compound & space group & case & theory & remark & surface energy γ [J/m²] \\
\hline
Sc5PSe4 & I4/m & (100) facet, 17.0 Å film & DFT-LDA & doubtful: it includes the strain energy of another functional's geometry & 1.08 \\
Pd4Al & P213 & (001) facet, 13.2 Å film & hybrid DFT (HSE06) & doubtful: it includes the strain energy of another functional's geometry & 1.55 \\
LaRu2SiAs & I4mm & (100) facet, 8.4 Å film & PET-OMAD-S (machine-learned potential) & - & 1.76 \\
Sc2CuGa2 & C2/m & (010) facet, 4.1 Å film & DFT (PBEsol) & - & 1.65 \\
CaPtSi & Pnma & (010) surface, 8.7 Å film & r2SCAN+SOC & doubtful: it includes the strain energy of another functional's geometry & 1.09 \\
ZrNb2WN4 & P3m1 & (11-20) facet, 4.5 Å film & DFT (PBEsol) & - & 2.42 \\
ScNbB3 & Cmcm & (001) surface, 6.2 Å film & hybrid DFT (HSE06) & doubtful: it includes the strain energy of another functional's geometry & 3.50 \\
Hf2CN & P4/nmm & (110) surface, 11.4 Å film & hybrid DFT (HSE06) & doubtful: it includes the strain energy of another functional's geometry & 1.73 \\